Relaxed structures from a DFT study of IrF adsorbed on Al/Ir-terminated IrAl(110) precovered with 15.6 Al per nm²

They can include metastable forms and reference structures, such as a clean host or a free molecule. Learned potentials proposed many of the starting structures, and made any amorphous part.

A slab (Al48FIr33), relaxed in rev-vdW-DF2 with the first 32 atoms held:
82
Lattice="10.4141 0 0 -3.4714 9.8185 0 0 0 25" pbc="T T F"
Ir 0.868 1.227 6
Al 3.471 1.227 6
Ir 6.075 1.227 6
Al 8.678 1.227 6
Al 0 3.682 6
Ir 2.603 3.682 6
Al 5.207 3.682 6
Ir 7.81 3.682 6
Ir -0.868 6.136 6
Al 1.736 6.136 6
Ir 4.339 6.136 6
Al 6.943 6.136 6
Al -1.736 8.591 6
Ir 0.868 8.591 6
Al 3.471 8.591 6
Ir 6.075 8.591 6
Al 0 0 8.126
Ir 2.603 0 8.126
Al 5.207 0 8.126
Ir 7.81 0 8.126
Ir -0.868 2.455 8.126
Al 1.736 2.455 8.126
Ir 4.339 2.455 8.126
Al 6.943 2.455 8.126
Al -1.736 4.909 8.126
Ir 0.868 4.909 8.126
Al 3.471 4.909 8.126
Ir 6.075 4.909 8.126
Ir -2.603 7.364 8.126
Al 0 7.364 8.126
Ir 2.603 7.364 8.126
Al 5.207 7.364 8.126
Ir 0.874 1.228 10.233
Ir 6.085 1.227 10.241
Ir 2.605 3.677 10.233
Ir 7.803 3.691 10.25
Ir 4.333 6.137 10.243
Ir 0.871 8.582 10.241
Ir 6.072 8.596 10.243
Al 3.475 1.225 10.254
Al 8.678 1.24 10.261
Al -0.008 3.687 10.271
Al 5.207 3.691 10.282
Ir -0.879 6.14 10.25
Al 1.724 6.133 10.262
Al 6.931 6.145 10.285
Al -1.744 8.588 10.282
Al 3.466 8.595 10.275
Al -0.002 0.035 12.327
Al 5.201 0.004 12.341
Al 1.712 2.471 12.329
Al 3.437 4.9 12.327
Al 5.157 7.399 12.338
Ir 4.361 2.425 12.437
Ir -0.867 2.457 12.437
Al 6.912 2.5 12.356
Ir 0.865 4.907 12.438
Al 8.624 4.947 12.352
Al -0.053 7.378 12.357
Ir -0.833 9.808 12.436
Ir 7.821 0.02 12.462
Ir 6.043 4.95 12.5
Ir 2.588 7.349 12.462
Ir 7.761 7.379 12.5
Al 3.095 8.86 14.528
Al 2.914 1.622 14.584
Al 4.595 3.914 14.557
Al -0.629 4.124 14.594
Al -2.154 9.088 14.556
Al 8.109 1.828 14.667
Al 3.493 6.268 14.739
Al 0.97 6.471 14.674
Al 5.674 9.337 14.74
Al 0.271 1.723 14.833
Al 1.934 4.079 14.832
Al 6.21 6.645 14.807
Al 5.491 1.526 14.915
Al 7.15 4.257 14.88
Al -1.639 6.562 14.88
Al 0.396 9.044 14.916
Ir 4.555 7.822 16.18
F 3.944 8.253 17.969

A slab (Al48FIr33), relaxed in rev-vdW-DF2 with the first 32 atoms held:
82
Lattice="10.4141 0 0 -3.4714 9.8185 0 0 0 25" pbc="T T F"
Ir 0.868 1.227 6
Al 3.471 1.227 6
Ir 6.075 1.227 6
Al 8.678 1.227 6
Al 0 3.682 6
Ir 2.603 3.682 6
Al 5.207 3.682 6
Ir 7.81 3.682 6
Ir -0.868 6.136 6
Al 1.736 6.136 6
Ir 4.339 6.136 6
Al 6.943 6.136 6
Al -1.736 8.591 6
Ir 0.868 8.591 6
Al 3.471 8.591 6
Ir 6.075 8.591 6
Al 0 0 8.126
Ir 2.603 0 8.126
Al 5.207 0 8.126
Ir 7.81 0 8.126
Ir -0.868 2.455 8.126
Al 1.736 2.455 8.126
Ir 4.339 2.455 8.126
Al 6.943 2.455 8.126
Al -1.736 4.909 8.126
Ir 0.868 4.909 8.126
Al 3.471 4.909 8.126
Ir 6.075 4.909 8.126
Ir -2.603 7.364 8.126
Al 0 7.364 8.126
Ir 2.603 7.364 8.126
Al 5.207 7.364 8.126
Ir 0.863 1.227 10.243
Ir 2.602 3.687 10.243
Ir 7.815 3.672 10.241
Ir -0.857 6.136 10.241
Ir 4.345 6.136 10.234
Ir 6.077 8.585 10.234
Al 3.46 1.236 10.285
Ir 6.065 1.231 10.25
Al 8.668 1.223 10.262
Al -0.004 3.685 10.276
Al 5.199 3.678 10.282
Al 1.736 6.149 10.262
Al 6.947 6.133 10.255
Al -1.735 8.599 10.282
Ir 0.861 8.6 10.251
Al 3.464 8.596 10.271
Al 1.688 2.489 12.339
Al 3.471 4.944 12.328
Al 8.674 4.911 12.341
Al 5.185 7.379 12.33
Al 6.911 9.807 12.328
Al 5.155 0.037 12.352
Al 6.893 2.468 12.356
Ir 6.112 4.897 12.436
Ir -2.581 7.332 12.436
Al -0.031 7.408 12.357
Ir 2.606 7.366 12.438
Ir 4.339 9.815 12.438
Ir 2.575 0.041 12.501
Ir 9.533 2.437 12.462
Ir 4.293 2.469 12.5
Ir 0.879 4.928 12.462
Al -0.373 3.946 14.528
Al 4.791 4.179 14.557
Al 6.387 6.526 14.584
Al -2.344 8.818 14.557
Al 2.846 9.032 14.594
Al 0.028 1.355 14.739
Al 7.92 1.559 14.67
Al 2.204 4.429 14.74
Al 1.168 6.738 14.666
Al 2.747 1.741 14.804
Al 3.744 6.631 14.837
Al 5.41 8.985 14.835
Al 5.312 1.655 14.882
Al 7.34 4.128 14.917
Al -1.45 6.428 14.911
Al 0.211 9.169 14.877
Ir 1.088 2.912 16.179
F 0.472 3.345 17.966

A slab (Al48FIr33), relaxed in rev-vdW-DF2 with the first 32 atoms held:
82
Lattice="10.4141 0 0 -3.4714 9.8185 0 0 0 25" pbc="T T F"
Ir 0.868 1.227 6
Al 3.471 1.227 6
Ir 6.075 1.227 6
Al 8.678 1.227 6
Al 0 3.682 6
Ir 2.603 3.682 6
Al 5.207 3.682 6
Ir 7.81 3.682 6
Ir -0.868 6.136 6
Al 1.736 6.136 6
Ir 4.339 6.136 6
Al 6.943 6.136 6
Al -1.736 8.591 6
Ir 0.868 8.591 6
Al 3.471 8.591 6
Ir 6.075 8.591 6
Al 0 0 8.126
Ir 2.603 0 8.126
Al 5.207 0 8.126
Ir 7.81 0 8.126
Ir -0.868 2.455 8.126
Al 1.736 2.455 8.126
Ir 4.339 2.455 8.126
Al 6.943 2.455 8.126
Al -1.736 4.909 8.126
Ir 0.868 4.909 8.126
Al 3.471 4.909 8.126
Ir 6.075 4.909 8.126
Ir -2.603 7.364 8.126
Al 0 7.364 8.126
Ir 2.603 7.364 8.126
Al 5.207 7.364 8.126
Ir 6.077 1.226 10.236
Ir 2.603 3.682 10.248
Ir 7.806 3.68 10.237
Ir -0.874 6.141 10.226
Ir 0.868 8.596 10.237
Ir 0.868 1.228 10.251
Al 3.464 1.237 10.283
Al 8.674 1.225 10.268
Al -0.013 3.674 10.257
Al 5.196 3.685 10.283
Ir 4.339 6.136 10.251
Al 6.933 6.138 10.272
Al 1.739 6.152 10.257
Al -1.74 8.6 10.272
Al 3.472 8.596 10.267
Ir 6.076 8.591 10.251
Al 5.171 0.035 12.333
Al 6.898 2.476 12.333
Al 8.65 4.926 12.326
Al -0.026 7.386 12.326
Al 10.386 0.02 12.354
Al 1.683 2.496 12.377
Ir 0.852 4.92 12.385
Al 3.415 4.945 12.376
Ir -2.589 7.354 12.439
Al 5.179 7.384 12.354
Ir 2.617 0.002 12.461
Ir 7.796 0.01 12.451
Ir 9.513 2.446 12.458
Ir 4.317 2.471 12.476
Ir 6.079 4.897 12.46
Ir 2.6 7.396 12.457
Al -0.354 4.064 14.511
Al 1.256 6.345 14.511
Al 2.746 1.541 14.641
Al 4.672 4.255 14.634
Al 6.399 6.567 14.623
Al -2.324 8.96 14.624
Al 2.858 9.051 14.65
Al 8.035 1.65 14.652
Al 5.408 1.693 14.728
Al 7.388 4.213 14.822
Al -1.426 6.532 14.829
Al 0.225 8.816 14.82
Al 5.445 9.035 14.821
Al 0.14 1.552 14.882
Al 3.79 6.708 14.881
Al 2.084 4.052 15.551
Ir 3.961 2.726 16.371
F 4.854 2.12 18.002
